DFT (LDA) gives ZrO₂:V,N (P21/c monoclinic) with 6.25% cation-site V and 3.12% anion-site N (σ = 0, single SQS configuration, Zr₃₀V₂O₆₂N₂) (remark: not checked against measurements) a mean electronic dielectric constant of 5.53.
hybrid DFT (HSE06) predicts that tetragonal ZrO₂:Mg,Nb (P42/nmc, 6.25% Mg and 12.5% Nb relative to all cations) (σ = 0, single SQS configuration, Zr₂₆Nb₄Mg₂O₆₄) (remark: not checked against measurements; the tetragonal cell is distorted, and is tetragonal only on average) has a mean electronic dielectric constant of 4.68.
r2SCAN+rVV10 gives tetragonal P42/nmc Hf₀.₅Zr₀.₅O₂ co-doped with Sc on 6.25% of cation sites and Cl on 3.12% of anion sites (σ = 0, single SQS configuration, Hf₁₅Zr₁₅Sc₂O₆₂Cl₂) (remark: not checked against measurements; the tetragonal cell is distorted, and is tetragonal only on average) a mean electronic dielectric constant of 4.89.
DFT (LDA) predicts that Pca2₁ Hf₀.₅Zr₀.₅O₂ with Si on 6.25% and Ce on 6.25% of the cation sites (σ = 0, single SQS configuration, Hf₁₄Zr₁₄Si₂Ce₂O₆₄) (remark: not checked against measurements) has a mean electronic dielectric constant of 5.38.
DFT (PBEsol) predicts that tetragonal HfO₂:Sr,Nb (P42/nmc, 3.12% Sr and 6.25% Nb relative to all cations) (σ = 0, single SQS configuration, Hf₂₉Nb₂SrO₆₄) (remark: not checked against measurements; the tetragonal cell is distorted, and is tetragonal only on average) has a mean electronic dielectric constant of 5.27.
DFT (LDA) predicts that polar orthorhombic (Pca21) Hf₀.₅Zr₀.₅O₂ with Ho on 18.8% of the cation sites and compensating vacancies on 4.69% of the O sites (σ = 0, single SQS configuration, Hf₁₃Zr₁₃Ho₆O₆₁) (remark: not checked against measurements; the polar phase is strongly distorted; a more distorted form of the stress-free polar phase is lower) has a mean electronic dielectric constant of 5.10.
DFT (LDA) predicts that polar orthorhombic (Pca21) HfO₂ with Ho on 6.25% of the cation sites and compensating vacancies on 1.56% of the O sites (σ = 0, single SQS configuration, Hf₃₀Ho₂O₆₃) (remark: not checked against measurements) has a mean electronic dielectric constant of 5.10.
DFT (LDA) predicts that polar o-Hf₀.₂₅Zr₀.₇₅O₂ with 6.25% of the cations replaced by Ti (σ = 0, single SQS configuration, Zr₂₃Hf₇Ti₂O₆₄) (remark: not checked against measurements) has a mean electronic dielectric constant of 5.56.
r2SCAN+rVV10 predicts that Hf₀.₇₅Zr₀.₂₅O₂:Ba (6.25 cat%) in the monoclinic P21/c phase with compensating V_O on 3.12% of sites (σ = 0, single SQS configuration, Hf₂₃Zr₇Ba₂O₆₂) (remark: not checked against measurements) has a mean electronic dielectric constant of 4.63.
hybrid DFT (HSE06) predicts that Pca2₁ ZrO₂ with Ca on 3.12% and W on 3.12% of the cation sites (σ = 0, single SQS configuration, Zr₃₀CaWO₆₄) (remark: not checked against measurements) has a mean electronic dielectric constant of 4.69.
DFT (PBEsol) gives polar orthorhombic (Pca21) HfO₂ with Tb on 6.25% of the cation sites and compensating vacancies on 1.56% of the O sites (σ = 0, single SQS configuration, Hf₃₀Tb₂O₆₃) (remark: not checked against measurements) a mean electronic dielectric constant of 5.08.
hybrid DFT (HSE06) predicts that Pca2₁ Hf₀.₅Zr₀.₅O₂ with Sr on 3.12% and W on 3.12% of the cation sites (σ = 0, single SQS configuration, Hf₁₅Zr₁₅SrWO₆₄) (remark: not checked against measurements) has a mean electronic dielectric constant of 4.56.
DFT (r2SCAN) gives polar orthorhombic (Pca21) HfO2 with Sr on 6.25% of the cation sites and Nb on 12.5% of the cation sites (stress-free, one quasi-random Hf26Nb4Sr2O64 cell) (remark: not checked against measurements) a mean electronic dielectric constant of 4.86.
hybrid DFT (HSE06) predicts that Hf₀.₅Zr₀.₅O₂ in the tetragonal P42/nmc structure with Ho replacing 12.5% of the cations, charge-balanced by vacancies on 3.12% of the O sites (σ = 0, single SQS configuration, Hf₁₄Zr₁₄Ho₄O₆₂) (remark: not checked against measurements; the tetragonal cell is distorted, and is tetragonal only on average) has a mean electronic dielectric constant of 4.47.
DFT (r2SCAN) predicts that tetragonal P42/nmc HfO₂ co-doped with Al on 3.12% of cation sites and H on 1.56% of anion sites (σ = 0, single SQS configuration, Hf₃₁AlO₆₃H) (remark: not checked against measurements; the tetragonal cell is distorted, and is tetragonal only on average) has a mean electronic dielectric constant of 4.64.
r2SCAN+rVV10 predicts that (Al, P) co-doped monoclinic Hf₀.₅Zr₀.₅O₂ (P21/c) with 6.25% Al and 6.25% P on the cation sites (σ = 0, single SQS configuration, Hf₁₄Zr₁₄Al₂P₂O₆₄) (remark: not checked against measurements; a more distorted form of the stress-free monoclinic phase is lower) has a mean electronic dielectric constant of 4.49.
DFT (PBEsol) gives HfO₂ in the tetragonal P42/nmc structure with Pr replacing 18.8% of the cations, charge-balanced by vacancies on 4.69% of the O sites (σ = 0, single SQS configuration, Hf₂₆Pr₆O₆₁) (remark: not checked against measurements; the tetragonal cell is distorted, and is tetragonal only on average; nearer to cubic than to tetragonal) a mean electronic dielectric constant of 5.03.
r2SCAN+rVV10 gives selenium-substituted monoclinic HfO₂, space group P21/c, with Se on 1.56% of anion sites (Hf₃₂O₆₃Se cell at its equilibrium lattice parameters) (remark: not checked against measurements) a mean electronic dielectric constant of 4.73.
r2SCAN+rVV10 predicts that (Mg, W) co-doped monoclinic ZrO₂ (P21/c) with 6.25% Mg and 6.25% W on the cation sites (σ = 0, single SQS configuration, Zr₂₈Mg₂W₂O₆₄) (remark: not checked against measurements) has a mean electronic dielectric constant of 4.94.
r2SCAN+rVV10 gives Hf₀.₂₅Zr₀.₇₅O₂ in the tetragonal P42/nmc structure with Mg replacing 6.25% of the cations, charge-balanced by vacancies on 3.12% of the O sites (σ = 0, single SQS configuration, Zr₂₃Hf₇Mg₂O₆₂) (remark: not checked against measurements) a mean electronic dielectric constant of 4.87.
DFT (PBEsol) gives HfO₂ in the tetragonal P42/nmc structure with Nd replacing 6.25% of the cations, charge-balanced by vacancies on 1.56% of the O sites (film constrained in plane to the (001) net of the polar phase, biaxially strained by 0%, own lowest-energy orientation, alloy modeled by one Hf₃₀Nd₂O₆₃ SQS) (remark: not checked against measurements; the tetragonal cell is distorted, and is tetragonal only on average) a mean electronic dielectric constant of 5.12.
DFT (PBEsol) gives Hf₀.₅Zr₀.₅O₂ (polar orthorhombic, No. 29) doped with Y on 6.25% of cation sites and Cl on 3.12% of anion sites (σ = 0, single SQS configuration, Hf₁₅Zr₁₅Y₂O₆₂Cl₂) (remark: not checked against measurements) a mean electronic dielectric constant of 5.33.
DFT (PBEsol) gives tetragonal (P42/nmc) ZrO2 with Sr on 3.12% of the cation sites, compensating vacancies on 1.56% of the O sites and uncompensated vacancies on 3.12% of the O sites (stress-free, one quasi-random Zr31SrO61 cell) (remark: not checked against measurements; the tetragonal cell is distorted, and is tetragonal only on average; the atoms moved further after the cell was relaxed, which leaves some stress) a mean electronic dielectric constant of 6.04.
hybrid DFT (HSE06) predicts that Hf₀.₅Zr₀.₅O₂ (polar orthorhombic, No. 29) doped with Al on 3.12% of cation sites and H on 1.56% of anion sites (σ = 0, single SQS configuration, Zr₁₆Hf₁₅AlO₆₃H) (remark: not checked against measurements) has a mean electronic dielectric constant of 4.54.